Calculations on K₂CuU₃S₈ (R3m) with r2SCAN+rVV10 yield a local magnetic moment on Cu of -0.06 μ_B. With r2SCAN, we obtain for Nb4MnRu5 (C2/m) a local magnetic moment on Mn of 3.15 μ_B.